Calculated properties

Formula & Symmetry & Functional & Remark & Highest zone-center phonon [cm-1] \\
\hline
Ag₂HgS₄Si & I-42m, no. 121 & PBEsol & without LO-TO splitting & 496 \\
C₂Nb₃P₂V & P3m1, no. 156 & PET-MAD-S 1.6 (machine-learned potential) & without LO-TO splitting & 570 \\